alpha-aluminum(III) oxide in R-3c, no. 167, F incorporated on the O sublattice (F_{O}), charge 0, spin 1/2, about C2 symmetry, nucleus: Al with 5 O at 1.82 to 2.02 Å, with the most spin, mean of 2 alike by hybrid DFT (HSE06) (remark: this charge is never the stable one; the isotropic part lacks core polarization) -> isotropic ²⁷Al hyperfine coupling a 591 MHz, axial ²⁷Al hyperfine coupling b (A∥ = a + 2b) 22.8 MHz
wurtzite aluminium nitride in P63mc, no. 186, Si incorporated on the N sublattice (Si_{N}), charge 0, spin 1/2, about C1 symmetry, nucleus: Al with 3 N at 1.86 to 1.89 Å and 1 Si at 2.27 Å, 2.27 Å from the atom with the most spin by r2SCAN on HSE06 geometries (remark: the isotropic part lacks core polarization) -> isotropic ²⁷Al hyperfine coupling a 105 MHz, axial ²⁷Al hyperfine coupling b (A∥ = a + 2b) 17.6 MHz
diamond cubic elemental silicon in Fd-3m, no. 227, interstitial Al atom (Al_{i}), charge +2, spin 1/2, about Td symmetry, nucleus: Al with 10 Si at 2.48 to 2.77 Å, part of the defect and with the most spin by r2SCAN on HSE06 geometries (remark: the isotropic part lacks core polarization) -> isotropic ²⁷Al hyperfine coupling a 1260 MHz, axial ²⁷Al hyperfine coupling b (A∥ = a + 2b) 0.00 MHz
HfZrO4 in Pc, Al on Hf's site, polar orthorhombic phase, Hf and Zr in alternate (001) planes, charge 0, spin 1/2, about C1 symmetry, nucleus: Al with 6 O at 1.90 to 2.00 Å, part of the defect, 1.97 Å from the atom with the most spin by DD-PBE0 on HSE06 geometries (remark: a lower, rearranged state exists; the isotropic part lacks core polarization) -> isotropic ²⁷Al hyperfine coupling a -24.4 MHz, axial ²⁷Al hyperfine coupling b (A∥ = a + 2b) 0.92 MHz